| compound | symmetry | case | method | remark | workfunction [eV] |
|---|---|---|---|---|---|
| tetragonal Ir4Ni | I4/m | (100) surface plane, 6.0 Å film | vdW-DF3-opt2 | - | 5.21 |
| trigonal Au6GeBi2 | P-3m1 | (0001) surface plane, 5.8 Å film | HSE03 | - | 4.77 |
| orthorhombic NiCu5 | Amm2 | (010) surface plane, 3.8 Å film | GGA-PBEsol | - | 4.61 |
| hexagonal HfTe | P-6m2 | (11-20) surface plane, 9.2 Å film | r²SCAN+SOC | - | 3.66 |
| tetragonal Ta5W | P4/mmm | (110) surface plane, 9.2 Å film | r²SCAN+SOC | - | 4.87 |
| monoclinic Ba3Pt7Ga2 | C2/m | (100) surface plane, 9.2 Å film | r²SCAN | - | 3.33 |
| tetragonal ScZrIn | I4mm | (100) surface plane, 8.2 Å film | vdW-DF2 | - | 3.49 |
| monoclinic Sc2Pt2Ga3Al | Cm | (010) surface plane, 4.2 Å film | r²SCAN+SOC | - | 4.35 |
| tetragonal MoPt5Cu4 | P4/mmm | (101) surface plane, 5.4 Å film | AM05 | - | 4.98 |
| tetragonal MnAu3 | I4/mmm | (100) surface plane, 6.0 Å film | r²SCAN | - | 4.78 |
| Zr2O | - | (010) film, about 8 Å thick, with Sn for the outermost Zr | r²SCAN | - | 4.22 |
| tetragonal ScRhCuSi2 | I-4m2 | (100) surface plane, 7.7 Å film | SOGGA | - | 4.20 |
| monoclinic LiRuO3 | P2_1/m | (001) surface plane, 14.2 Å film | HSE | - | 6.36 |
| monoclinic PdGa3Sn | P2_1/m | (010) surface plane, 5.8 Å film | r²SCAN | - | 4.49 |
| orthorhombic SrNi2Si | Pmmn | (100) surface plane, 7.9 Å film | GGA-PBEsol | - | 3.42 |
| cubic LiTaRuSi | F-43m | (110) surface plane, 19.1 Å film | r²SCAN-L | - | 3.56 |
| EuAgSeF | - | (101) slab, about 11 Å thick, with Te for the outermost Se | r²SCAN | - | 3.82 |
| monoclinic NaOsOCl4 | C2/m | isolated sheet, 1 layer | rev-vdW-DF2 | - | 7.04 |
| AuBi2As | - | (11-20) slab, about 10 Å thick (on the ordered crystal's own axes), with Ni for the outermost Au | DFT-LDA | - | 4.44 |
| NbW2Mo | F-43m | (110) surface, 9.0 Å film | HSE12 | - | 4.71 |
| TlSe-type In0.5Ga0.5Se | - | (100) surface plane, 8.1 Å film | r²SCAN | - | 5.13 |
| MgVN2 | R-3m | (11-20) surface, 8.7 Å film | SCAN+rVV10 | - | 3.46 |
| tetragonal ordered Ta0.375Nb0.625 | P4/mmm | (110) surface plane, 11.6 Å film | HSE | - | 4.72 |
| KOsOBr4 | - | Sr substitutional on K in a sheet, 1 in 4 | HSE | doubtful: this k-mesh is coarse for a metal | 6.75 |
| rhombohedral Hf2CSn | R3m | (11-20) surface plane, 8.2 Å film | DFT-LDA | - | 3.94 |
| tetragonal ScW | P4/nmm | (110) surface plane, 9.1 Å film | r²SCAN+SOC | - | 3.89 |
| rhombohedral Au2AgZn4 | R-3m | (0001) surface plane, 20.7 Å film | r²SCAN+SOC | - | 4.20 |
| CoPt5 | Cmmm | (010) surface, 17.4 Å film | r²SCAN | - | 5.44 |
| Pd13Sn2 | P-1 | (001) surface, 15.4 Å film | r²SCAN | - | 4.69 |
| tetragonal FeGaAl | I4mm | (110) surface plane, 10.7 Å film | rSCAN | - | 4.52 |
| Pd2AgGa | - | (110) film, about 8 Å thick, with Cu for the outermost Ag | HSE | - | 4.59 |
| CaPtAl | Pnma | (100) surface, 14.2 Å film | r²SCAN+D3(BJ)-ATM+SOC | - | 4.07 |